First-principles data

Calculations on Ti(SO3)(SO4) (P-3) with r2SCAN meta-GGA yield a mass density of 2.80 g/cm³ and a cohesion energy of 4.91 eV per atom. With r²SCAN+rVV10, against HSE06's band edges, we obtain for a H interstitial defect in CsCu2NbTe4 (Ama2) a donor energy level below the bottom of the conduction band of 0.89 eV, an acceptor level above the VBM of 0.77 eV and a depth of the deepest CTL from the closest band edge of 0.77 eV. Calculations on SiC: 4H-SiC with 1 C, 2 N and 1 P added, and 3 Si removed, structure 7b95c3 with PBEsol yield a relative energy (starting structure = 0) of -12.93 eV. With RPBE, we obtain for the Rh/Ru(0001) surface (T = 60 °C, p = 100 Pa) a minimum site-exchange energy with the second layer of 0.43 eV and an activation energy for O + H of 1.18 eV. With r2SCAN meta-GGA, we obtain for Na3IrCl6 (P-31c) a mass density of 3.26 g/cm³, an E_hull (compound itself excluded from the hull) of 11 meV atom⁻¹ and a cohesion energy of 3.35 eV per atom. With r²SCAN+rVV10, we obtain for zirconium monochloride (ZrCl) (R-3m) an E_form of -1.6 eV per atom. When it is measured, the formation enthalpy is -63 kcal/mol (single crystal, 298.15 K). With r²SCAN+rVV10, averaged at 300 K, we obtain for LiAsClF5 (P1) a ⟨mh*⟩ of 7.49 m₀. Calculations on ZrCu4Al8 (I4/mmm) with r2SCAN meta-GGA yield a mass density of 4.96 g/cm³, an E_hull (compound itself excluded from the hull) of 35 meV atom⁻¹, a cohesion energy of 4.14 eV per atom and a density of states at the Fermi level of 0.27 per eV per atom. With r²SCAN, we obtain for GaSb (dopant: Be, doping density: 10^18.83/cm³, growth: 400 °C at anion share 0.6) (remark: an upper limit) a log10(compensating charge concentration [cm^-3]) of 12. With r2SCAN meta-GGA, we obtain for Mg2Ni5B2 (R-3m) a total magnetic moment per atom of 0.0 μB per atom. With PBEsol, we obtain for Si: silicon with 1 Ga, 1 N and 2 H added, and 1 Si removed, structure 5442eb a relative energy (starting structure = 0) of -0.06 eV. With r²SCAN+U, we obtain for NaNi3O6 (Cmcm) a mass density of 4.25 g/cm³ and an E_hull (compound itself excluded from the hull) of 14 meV atom⁻¹.